Calculated properties

When a single Al-for-Nb substitution in the uppermost atomic plane of Nb(110) is calculated with r2SCAN+rVV10 on rescaled rev-vdW-DF2 geometries (remark: the same calculation in rev-vdW-DF2 missed its lab check on pure metals), the substitution energy (Al taken from solid Al, Nb returned to solid Nb) is -1.09 eV and the segregation energy (from the like site 4.6 Å deep, negative if this site is favored) is -0.26 eV. When Cl_Si in CsCl-type RuSi(110) (Ru/Si termination, site depth 4.2 Å) is calculated with BEEF-vdW on rescaled rev-vdW-DF2 geometries (remark: the same calculation in rev-vdW-DF2 missed its lab check on pure metals), the substitution energy (Cl taken from gaseous HCl minus ½ H2, Si returned to solid Si) is 5.09 eV. We ran r2SCAN+rVV10 on rescaled rev-vdW-DF2 geometries on O_Rh in Rh(110) (site depth 4.0 Å) (O moves off-site on relaxation) (remark: the same calculation in rev-vdW-DF2 missed its lab check on pure metals) and found that its substitution energy (O taken from gaseous H2O minus H2, Rh returned to solid Rh) is 3.53 eV and its segregation energy (from the like site 5.2 Å deep, negative if this site is favored) is 0.03 eV. We ran r2SCAN+rVV10 on rescaled rev-vdW-DF2 geometries on a single Mo-for-Ti substitution in the uppermost atomic plane of Ti(0001) (remark: the same calculation in rev-vdW-DF2 missed its lab check on pure metals; magnetic, but relaxed without spin) and found that its substitution energy (Mo taken from solid Mo, Ti returned to solid Ti) is 0.18 eV. We ran RPBE on rescaled rev-vdW-DF2 geometries on F in place of one Si atom in the top plane of the Si-terminated TaSi2(10-12) surface (F relaxes off the site) (remark: the same calculation in rev-vdW-DF2 missed its lab check on pure metals) and found that its substitution energy (F taken from gaseous HF minus ½ H2, Si returned to solid Si) is -0.27 eV and its segregation energy (from the like site 4.2 Å deep, negative if this site is favored) is -3.65 eV. When Cu in place of one W atom 2.2 Å below the W(110) surface is calculated with BEEF-vdW on rescaled rev-vdW-DF2 geometries (remark: the same calculation in rev-vdW-DF2 missed its lab check on pure metals), the substitution energy (Cu taken from solid Cu, W returned to solid W) is 1.47 eV and the segregation energy (from the like site 4.4 Å deep, negative if this site is favored) is -0.04 eV. When substitutional Pd on the Ti site in amorphous TiN (unweighted average over sites) is calculated with r2SCAN (remark: not checked against measurements; a learned potential made the glass), the substitution energy (against bulk Pd and bulk Ti) is 3.16 eV. When Sc_Si in TiSi2(111) (C54 phase, Si termination, depth 0.6 Å) (crystal axes a, b, c in order of increasing length) is calculated with rev-vdW-DF2 (remark: this method missed its lab check on pure metals; the clean surface is partly reconstructed; metastable, as a structure with a displaced host atom lies over 1 eV lower), the substitution energy (Sc taken from solid Sc, Si returned to solid Si) is 0.57 eV and the segregation energy (from the like site 4.4 Å deep, negative if this site is favored) is -0.34 eV. When I in place of one Pd atom in the top plane of the Pd(100) surface (I relaxes off the site) is calculated with RPBE on rescaled rev-vdW-DF2 geometries (remark: the same calculation in rev-vdW-DF2 missed its lab check on pure metals), the substitution energy (I taken from gaseous HI minus ½ H2, Pd returned to solid Pd) is -1.09 eV and the segregation energy (from the like site 3.9 Å deep, negative if this site is favored) is -1.83 eV. When Cu in place of one Si atom in the top plane of the Si-terminated hexagonal MoSi2(10-11) surface is calculated with rev-vdW-DF2 (remark: this method missed its lab check on pure metals), the substitution energy (Cu taken from solid Cu, Si returned to solid Si) is 1.17 eV and the segregation energy (from the like site 4.5 Å deep, negative if this site is favored) is 0.08 eV. When Al substituting for one Si atom in the outermost atomic layer of Si-terminated Mo3Si(110) is calculated with r2SCAN+rVV10 on rescaled rev-vdW-DF2 geometries (remark: the same calculation in rev-vdW-DF2 missed its lab check on pure metals), the substitution energy (Al taken from solid Al, Si returned to solid Si) is 0.65 eV and the segregation energy (from the like site 3.2 Å deep, negative if this site is favored) is 0.39 eV. When W in place of one Ru atom 3.9 Å below the stepped Ru(10-15) surface is calculated with BEEF-vdW on rescaled rev-vdW-DF2 geometries (remark: the same calculation in rev-vdW-DF2 missed its lab check on pure metals), the substitution energy (W taken from solid W, Ru returned to solid Ru) is -0.34 eV.